Relaxed structures from a DFT study of a recoiling O atom in InGaZnO4; layered, Ga/Zn-ordered structure, axes b < a < c, bonded to 3 In and 1 Zn, 182-atom cell at 0 K, 48° from pointing at a bonded neighbour, on a line that passes 0.6 Å from the Ga atom 4.5 Å ahead

They can include metastable forms, forms that only their symmetry keeps from distorting, and reference structures, such as a clean host or a free molecule. Many lattices were held, and may come from another functional. Learned potentials proposed many of the starting structures, and made any amorphous part.

A supercell after a recoil (26 Ga, 26 In, 104 O and 26 Zn atoms), relaxed in r2SCAN:
182
Lattice="-9.5233 -3.3002 -8.601 7.7656 -6.6004 -8.5974 3.7603 -9.9006 8.5998" pbc="T T T"
Zn -0.772 -9.871 -15.884
O -3.744 -8.297 -13.963
O -0.841 -9.946 -13.879
In 0.154 -8.28 -12.955
In -2.759 -9.939 -12.936
In 0.125 -11.571 -12.811
O 1.103 -13.227 -11.817
O 1.079 -9.896 -11.81
O -1.81 -8.278 -11.836
O -4.62 -6.634 -11.823
O -1.819 -11.541 -11.708
O 3.947 -8.276 -11.673
Ga -1.824 -8.278 -10.006
Zn 0.892 -16.506 -9.792
Zn 1.135 -13.267 -9.827
Ga -1.771 -11.585 -9.795
Ga 3.97 -11.638 -9.773
Zn 1.053 -9.919 -9.826
Zn -4.676 -6.67 -9.842
Zn 1.017 -6.671 -9.804
Ga -7.543 -4.908 -9.772
O 3.125 -13.351 -9.672
Ga 3.947 -8.286 -9.738
O 0.061 -11.593 -9.453
O 3.031 -9.957 -9.539
O -2.703 -9.883 -9.55
O -2.678 -6.711 -9.461
O 2.99 -6.652 -9.544
O -0.026 -14.821 -9.431
O -5.68 -8.315 -9.421
O 5.81 -8.221 -9.443
O -5.693 -5.053 -9.437
O 2.709 -16.541 -9.322
O -0.105 -8.311 -9.332
O 4 -14.903 -7.556
O 3.96 -11.629 -7.629
O -1.795 -11.547 -7.575
O 3.956 -8.282 -7.597
O -1.761 -4.99 -7.627
O -7.547 -4.949 -7.611
O 1.002 -13.225 -7.517
Zn -2.811 -9.915 -7.498
O 0.971 -9.93 -7.484
O 6.74 -9.888 -7.495
O -4.774 -6.66 -7.458
O 0.941 -6.636 -7.53
O 6.747 -6.597 -7.478
O 0.828 -16.507 -7.362
O -4.731 -9.932 -7.377
Zn 2.865 -16.538 -7.263
Ga 0.003 -14.836 -7.296
Ga 0.073 -11.584 -7.278
Ga 5.819 -11.538 -7.282
Zn 2.965 -9.963 -7.25
Ga -5.71 -8.287 -7.279
Ga 5.818 -8.245 -7.309
Ga -5.699 -5.011 -7.279
Ga 0.08 -4.962 -7.282
Zn 2.973 -13.28 -7.195
Zn -2.84 -13.192 -7.22
Ga 0.046 -8.292 -7.24
Zn -2.794 -6.637 -7.236
Zn 2.912 -6.641 -7.215
O -1.835 -8.387 -6.937
O 0.047 -11.619 -5.35
O -5.813 -8.298 -5.368
O 5.794 -8.275 -5.369
O 2.903 -16.512 -5.275
O 5.804 -14.892 -5.319
O 0.026 -14.824 -5.347
O 5.758 -11.508 -5.326
O 2.913 -9.935 -5.254
O 0.237 -8.193 -5.325
O -2.829 -6.419 -5.284
O -5.743 -4.99 -5.329
O 0.098 -4.933 -5.348
O -2.81 -13.187 -5.242
O 2.906 -13.241 -5.212
O 8.638 -9.899 -5.227
O 2.924 -6.604 -5.23
O -2.825 -3.263 -5.202
In -1.793 -8.115 -4.435
In 0.988 -16.508 -4.349
In 6.736 -13.209 -4.28
In 1.02 -9.919 -4.256
In -4.759 -6.616 -4.293
In 6.745 -16.532 -4.201
In -1.876 -14.881 -4.232
In 3.885 -14.895 -4.207
In 1.022 -13.24 -4.208
In 3.871 -11.57 -4.211
In 9.6 -11.546 -4.215
In 6.738 -9.907 -4.224
In 3.871 -8.273 -4.247
In 1.063 -6.571 -4.169
In 3.898 -4.962 -4.235
In -1.855 -4.892 -4.201
In -4.756 -3.328 -4.231
In 1.017 -3.29 -4.214
In -1.844 -11.663 -4.065
In -4.904 -9.924 -4.12
O -3.732 -8.312 -3.58
O -0.966 -9.863 -3.512
O -3.854 -11.595 -3.296
O -0.871 -6.568 -3.26
O 4.819 -16.579 -3.202
O -0.865 -13.286 -3.178
O 4.851 -13.217 -3.221
O -6.764 -9.908 -3.172
O 4.84 -9.894 -3.205
O 4.892 -6.63 -3.246
O -0.867 -3.277 -3.189
O 1.941 -14.935 -3.088
O 7.662 -14.868 -3.078
O 1.933 -11.566 -3.107
O 7.667 -11.552 -3.101
O 1.986 -8.268 -3.078
O -3.809 -4.962 -3.105
O 2.002 -4.924 -3.078
O -2.886 -9.873 -1.757
Zn 4.801 -6.648 -1.313
Zn -0.874 -6.502 -1.293
Zn -0.847 -13.367 -1.193
Zn 4.802 -13.183 -1.243
Ga 1.908 -11.55 -1.161
Ga 7.663 -11.545 -1.169
Zn -1.048 -9.874 -1.214
Zn 4.794 -9.893 -1.238
Zn -0.926 -3.267 -1.198
Ga 1.997 -14.9 -1.142
Ga 7.644 -14.885 -1.139
Ga -3.719 -11.396 -1.102
Ga 1.923 -8.262 -1.138
Ga 1.975 -4.922 -1.128
O 1.1 -13.255 -0.969
O -4.657 -13.128 -0.983
O 0.956 -9.905 -1.026
Ga -3.707 -8.43 -0.992
O 1.07 -6.574 -0.977
O 1.058 -3.268 -0.966
O 3.843 -14.874 -0.882
O 6.772 -13.202 -0.936
O 3.775 -11.532 -0.857
O 6.769 -9.877 -0.949
O 9.491 -14.901 -0.819
O 3.799 -8.239 -0.8
O -1.94 -4.918 -0.84
O -1.809 -11.817 -0.721
O -1.796 -7.99 -0.632
O 7.651 -14.877 1.014
O 1.928 -11.551 0.981
O -3.736 -11.535 1.038
O 7.672 -11.535 1.014
O 1.929 -8.266 0.98
O 1.964 -4.941 0.978
O 4.708 -13.195 1.085
O -1.032 -9.921 1.118
O 4.71 -9.902 1.14
O -0.954 -13.329 1.244
Ga 9.516 -14.877 1.293
Ga -1.865 -11.634 1.26
Ga 3.783 -11.551 1.296
Ga 3.785 -8.255 1.314
Ga -1.883 -8.213 1.315
Zn 0.992 -13.248 1.419
Zn 6.681 -13.194 1.377
Zn 0.9 -9.913 1.399
Zn 0.958 -6.588 1.4
O -0.983 -6.522 1.357
Zn 0.948 -3.283 1.382
O -1.907 -11.59 3.243
O 3.799 -11.561 3.241
O 3.753 -8.23 3.248
O 6.673 -13.208 3.367
O 0.89 -9.909 3.391
O 0.901 -6.616 3.397
In 4.744 -9.92 4.304
In 1.875 -11.537 4.421
In 1.825 -8.27 4.415
O 2.866 -9.897 5.391
O 5.735 -11.538 5.482
Zn 2.875 -9.877 7.383

A supercell after a recoil (26 Ga, 26 In, 104 O and 26 Zn atoms), relaxed in r2SCAN:
182
Lattice="-9.5233 -3.3002 -8.601 7.7656 -6.6004 -8.5974 3.7603 -9.9006 8.5998" pbc="T T T"
Zn -0.771 -9.87 -15.884
O -3.744 -8.299 -13.977
O -0.843 -9.948 -13.883
In 0.145 -8.277 -12.961
In -2.763 -9.94 -12.939
In 0.119 -11.569 -12.807
O 1.082 -13.227 -11.801
O 1.079 -9.89 -11.821
O -1.811 -8.281 -11.838
O -4.62 -6.642 -11.83
O -1.824 -11.546 -11.712
O 3.945 -8.271 -11.691
Ga -1.817 -8.278 -9.997
Zn 0.878 -16.501 -9.784
Zn 1.124 -13.261 -9.812
Ga -1.775 -11.588 -9.796
Zn 1.045 -9.907 -9.837
Ga 3.948 -8.281 -9.763
Zn -4.663 -6.675 -9.846
Zn 1.018 -6.657 -9.846
Ga -7.528 -4.911 -9.767
Ga 3.958 -11.621 -9.747
O 3.108 -13.323 -9.627
O -2.703 -9.889 -9.563
O 2.981 -6.653 -9.563
O 0.057 -11.58 -9.452
O 3.02 -9.941 -9.542
O 5.812 -8.212 -9.458
O -2.677 -6.703 -9.484
O -0.047 -14.816 -9.43
O -5.662 -8.314 -9.408
O -0.083 -8.293 -9.362
O -5.68 -5.065 -9.425
O 4.007 -14.901 -7.588
O -1.802 -11.555 -7.576
O 3.953 -11.603 -7.615
O 3.959 -8.274 -7.612
O -1.767 -5.005 -7.606
O -7.538 -4.944 -7.61
O 0.982 -13.227 -7.512
Zn -2.81 -9.92 -7.503
O 0.952 -9.918 -7.469
O 6.751 -9.88 -7.497
O 0.941 -6.639 -7.508
O 6.754 -6.594 -7.494
O 0.831 -16.509 -7.391
O -4.725 -9.938 -7.371
O -4.764 -6.662 -7.428
Zn 2.874 -16.514 -7.303
Ga -0.013 -14.844 -7.302
Ga 0.066 -11.581 -7.279
Ga 5.816 -11.525 -7.283
Zn 2.942 -9.935 -7.262
Ga -5.688 -8.293 -7.255
Ga 5.82 -8.24 -7.341
Ga -5.691 -5.015 -7.267
Ga 0.073 -4.974 -7.266
Zn 2.972 -13.283 -7.234
Zn -2.839 -13.199 -7.22
Ga 0.026 -8.279 -7.232
Zn -2.794 -6.64 -7.199
Zn 2.907 -6.646 -7.222
O -1.842 -8.368 -7.057
O 0.023 -14.836 -5.355
O 5.793 -8.273 -5.386
O 2.898 -16.516 -5.3
O 5.812 -14.879 -5.347
O 0.036 -11.616 -5.346
O 5.763 -11.514 -5.335
O 2.904 -9.926 -5.261
O -5.757 -8.311 -5.325
O 0.167 -8.191 -5.301
O -5.744 -4.999 -5.314
O 0.086 -4.94 -5.33
O -2.804 -13.202 -5.242
O 2.9 -13.234 -5.239
O 8.644 -9.905 -5.225
O 2.916 -6.609 -5.233
O -2.825 -6.504 -5.219
O -2.819 -3.285 -5.193
In 0.991 -16.515 -4.354
In 3.882 -14.89 -4.251
In 6.733 -13.21 -4.276
In 1.015 -9.914 -4.267
In 3.873 -8.274 -4.256
In -1.809 -8.116 -4.255
In 6.745 -16.528 -4.229
In -1.875 -14.894 -4.235
In 1.024 -13.245 -4.223
In 3.866 -11.569 -4.231
In 9.596 -11.549 -4.209
In 6.736 -9.907 -4.233
In -4.771 -6.605 -4.243
In 1.056 -6.575 -4.17
In 3.899 -4.969 -4.242
In -1.858 -4.903 -4.181
In -4.757 -3.326 -4.237
In 1.018 -3.296 -4.202
In -1.839 -11.679 -4.06
In -4.907 -9.914 -4.059
O -0.958 -9.882 -3.479
O -3.788 -8.263 -3.361
O -3.848 -11.587 -3.319
O 4.89 -6.634 -3.251
O 4.821 -16.564 -3.236
O -0.858 -13.3 -3.178
O 4.839 -13.221 -3.235
O -6.789 -9.912 -3.167
O 4.835 -9.899 -3.217
O -0.854 -6.542 -3.199
O -0.865 -3.276 -3.182
O 1.95 -14.934 -3.107
O 7.662 -14.872 -3.098
O 1.931 -11.568 -3.116
O 7.655 -11.557 -3.101
O 1.98 -8.267 -3.078
O -3.811 -4.952 -3.088
O 2.011 -4.933 -3.073
O -2.846 -9.934 -1.728
Zn 4.786 -13.194 -1.253
Zn 4.805 -6.649 -1.314
Ga 2.001 -14.914 -1.157
Ga 7.64 -14.894 -1.161
Zn -0.823 -13.385 -1.193
Ga 1.92 -11.557 -1.171
Ga 7.641 -11.558 -1.165
Zn -1.023 -9.886 -1.188
Zn 4.793 -9.894 -1.246
Zn -0.858 -6.465 -1.217
Zn -0.912 -3.26 -1.196
Ga -3.701 -11.418 -1.062
Ga -3.701 -8.428 -1.099
Ga 1.933 -8.262 -1.137
Ga 2.001 -4.923 -1.127
O 1.119 -13.266 -0.968
O -4.652 -13.132 -0.989
O 0.976 -9.911 -1.019
O 1.093 -6.568 -0.952
O 1.075 -3.275 -0.957
O 3.839 -14.882 -0.874
O 6.757 -13.219 -0.948
O 3.782 -11.536 -0.857
O 6.764 -9.881 -0.949
O 9.483 -14.901 -0.832
O -5.053 -9.924 -0.778
O 3.806 -8.242 -0.8
O -1.952 -4.89 -0.829
O -1.786 -11.857 -0.695
O -1.804 -7.989 -0.683
O 7.654 -14.894 1.004
O 1.934 -11.559 0.983
O 7.652 -11.558 1.012
O -3.737 -11.531 1.026
O 1.937 -8.267 0.985
O 1.991 -4.934 1.007
O 4.702 -13.209 1.092
O -1.026 -9.917 1.101
O 4.709 -9.908 1.149
Ga 9.517 -14.881 1.277
O -0.944 -13.339 1.278
Ga -1.856 -11.64 1.262
Ga 3.788 -11.562 1.298
Ga 3.792 -8.258 1.325
Ga -1.888 -8.211 1.281
O -0.979 -6.514 1.295
Zn 1.001 -13.253 1.421
Zn 6.678 -13.232 1.375
Zn 0.911 -9.915 1.39
Zn 0.97 -6.579 1.394
Zn 0.956 -3.282 1.386
O -1.913 -11.587 3.232
O 3.801 -11.568 3.244
O 3.751 -8.221 3.255
O 6.666 -13.22 3.366
O 0.893 -9.92 3.379
O 0.896 -6.608 3.386
In 4.746 -9.919 4.293
In 1.88 -11.543 4.417
In 1.826 -8.27 4.392
O 2.867 -9.894 5.38
O 5.74 -11.539 5.487
Zn 2.88 -9.854 7.363
